Computed values

Zr3GeO8 (I-42m), Sc substituting for Zr (8-fold site), 1 in 6 by PBE (remark: doubtful: it includes the strain energy of another functional's geometry) -> substitution energy 2.60 eV
full-Heusler AlMn$_{2}$V, zinc atom occupying an aluminum lattice site, 1 out of 8 by PET-OMat-S (machine-learned potential) -> substitution energy 1.16 eV
2H-TaS$_{2}$, arsenic atom occupying a sulfur lattice site, 1 out of 16 by rev-vdW-DF2 (remark: doubtful: it includes the strain energy of another functional's geometry) -> substitution energy 2.50 eV
tetragonal Al$_{2}$GaInN$_{4}$ (I$\bar{4}$), zinc atom occupying an aluminum lattice site (site 2 of 2), 1 out of 8 by PBE -> substitution energy 4.26 eV
cubic LaB$_{6}$ (Pm$\bar{3}$m), zirconium atom occupying a lanthanum lattice site, 1 out of 4 by PBE (remark: doubtful: it includes the strain energy of another functional's geometry) -> substitution energy 2.87 eV
monoclinic MoW$_{3}$Se$_{3}$Te$_{5}$ (Pm), phosphorus atom occupying a selenium lattice site (site 1 of 3), 1 out of 6 by PBE+D3(BJ) -> substitution energy 0.79 eV
rhombohedral ThB$_{2}$C (R$\bar{3}$m), nitrogen atom occupying a boron lattice site, 1 out of 12 by PBEsol -> substitution energy 1.45 eV
Si2CGe (Pmn21), Al substituting for Si (4-fold site), 1 in 16 by PBE+D3(BJ) (remark: doubtful: it includes the strain energy of another functional's geometry) -> substitution energy -0.96 eV
rhombohedral WZrLi$_{2}$O$_{6}$ (R3), vanadium atom occupying a tungsten lattice site, 1 out of 4 by BLYP (remark: doubtful: it includes the strain energy of another functional's geometry) -> substitution energy 2.14 eV
monoclinic In$_{2}$GeSiO$_{7}$ (Cm), fluorine atom occupying an oxygen lattice site (site 3 of 5), 1 out of 21 by SevenNet-0 (machine-learned potential) -> substitution energy -0.42 eV
cubic SrF$_{2}$, indium atom occupying a strontium lattice site, 1 out of 8 by SevenNet-0+D3(BJ) (machine-learned potential) -> substitution energy 5.55 eV
monoclinic Al$_{6}$As$_{4}$PSb (Cm), germanium atom occupying an aluminum lattice site (site 5 of 6), 1 out of 12 by MACE-MPA-0 (machine-learned potential) -> substitution energy 1.02 eV
CuAu-ordered AlInAs2 (P-4m2), Zn substituting for In, 1 in 8 by LDA (remark: doubtful: it includes the strain energy of another functional's geometry) -> substitution energy 0.55 eV
Hf2CSn MAX phase (P63/mmc), O substituting for C, 1 in 8 by r²SCAN+rVV10 (remark: doubtful: it includes the strain energy of another functional's geometry) -> substitution energy -2.33 eV
triclinic Al$_{5}$Ga$_{2}$As$_{7}$ (P1), zinc atom occupying a gallium lattice site, 1 out of 4 by PET-OMat-S (machine-learned potential) -> substitution energy 0.56 eV
monoclinic Sn$_{8}$AuPd (C2), bismuth atom occupying a tin lattice site (site 2 of 2), 1 out of 24 by PET-MAD-S 1.6 (machine-learned potential) -> substitution energy 0.15 eV
tetragonal AlGaP$_{2}$ (P$\bar{4}$m2), cadmium atom occupying a gallium lattice site, 1 out of 8 by PBE+D3(BJ)-ATM (remark: doubtful) -> substitution energy 1.63 eV
Mg2Cd3Te5 (Cm), Ga substituting for Cd (site 2 of 3), 1 in 9 by PBEsol -> substitution energy 0.95 eV
monoclinic InSc$_{4}$YN$_{6}$ (Cm), hafnium atom occupying a scandium lattice site (site 3 of 4), 1 out of 8 by r2SCAN (remark: doubtful) -> substitution energy 0.12 eV
MnFe6Co (P4/mmm), Cu substituting for Co, 1 in 4 by PBE -> substitution energy 0.71 eV
tetragonal GeSi$_{5}$N$_{8}$ (I$\bar{4}$), boron atom occupying a silicon lattice site (site 2 of 2), 1 out of 20 by r2SCAN (remark: doubtful: it includes the strain energy of another functional's geometry) -> substitution energy 3.32 eV
Sb$_{4}$S$_{3}$Te$_{3}$, bromine atom occupying a tellurium lattice site (site 1 of 3) in a sheet, 1 out of 6 by PET-OMat-S (machine-learned potential) -> substitution energy -0.56 eV
monoclinic In$_{3}$B$_{2}$AlSb$_{6}$ (P2), germanium atom occupying an antimony lattice site (next to 1 B), 1 out of 12 by PBEsol -> substitution energy 0.19 eV
MgHfSi2O7 (C2), Au substituting for Mg, 1 in 4 by PBE -> substitution energy 7.10 eV